| Compound | Symmetry | System | Theory | Remark | Result |
|---|---|---|---|---|---|
| GeSi14C | P3m1 | neutral Si monovacancy (site 3 of 14), periodic cell with 48 atoms | DFT (PBEsol) | - | mean outward shift of the defect site's first shell of neighbours -0.408 Å; largest shift of a host atom 0.652 Å |
| Sc2InAlN4 | Pmm2 | neutral N monovacancy (site 1 of 4), relative to the pure elements, supercell of 32 atoms | DFT (r2SCAN) | - | defect formation energy 3.01 eV |
| Bi3SbSe2STe3 | Cm | - | PBE+D3(BJ) | - | energy of formation -0.26 eV/atom |
| MoSTe | P-3m1 | freestanding sheet, 3L | optB88-vdW | doubtful | ionization energy 3.76 eV |
| Zr2PdZn | P4/mmm | (110) surface, 4.8 Å film | DFT (PBE) | - | work function 4.32 eV |
| ferrite (Fe) | - | (110) face, 10.0 Å thin film | DFT (PBE) | - | mean distance to the nearest neighbour 2.459 Å; distance between the film's outermost nuclei 8.045 Å; shortest distance between two atoms 2.459 Å |
| half-Heusler ScPtSb | - | Pt-site Fe, on 1 of 8 sublattice sites | DFT (PBEsol) | doubtful | substitution energy 2.17 eV |
| HfSnS2Se2 | P2/m | - | PBE+D3(BJ) | - | lattice constant a 5.918 Å; lattice constant b 3.699 Å; lattice constant c 6.468 Å |
| Ru | Fm-3m | (110) surface, 5.3 Å film | optB86b-vdW | doubtful: it includes the strain energy of another functional's geometry | surface energy 3.29 J/m2 |
| (110)-oriented CuAsN2 surface | I-42d | 9.6 Å thin film | DFT (LDA) | - | surface energy 1.19 J/m2 |
| GaAl2N2As | P21 | (100) surface, 10.3 Å film | HSE06@PBE | - | ionization energy 5.90 eV |
| InGa5P6 | P1 | neutral P vacancy (site 5 of 6), 24-atom cell, from the pure elements | rSCAN | doubtful: it includes the strain energy of another functional's geometry | defect formation energy 2.86 eV |